{"compound": "uncovered, distorted (100) face of TaN in its cubic phase", "system": "surface Ta atom (bonded to 5 N, and to N of the adsorbate; 0.5 Å below the adsorbate-free surface's top heavy atom; one of 2 alike) beside intact adsorbed NH2, adsorption density 0.65 nm⁻²", "method": "RPBE ΔSCF on r²SCAN+rVV10 geometries", "remark": "its lab check passed, but had no case like this; the thin slab distorts; the surface is metastable, as it has a lower form; the slab is probably too thin, so it may be 0.4 eV off; its calibration, in a metal, may not carry over", "Ta 4f7/2 binding energy (referenced to the Fermi level, calibrated to one measured line) [eV]": 23.64}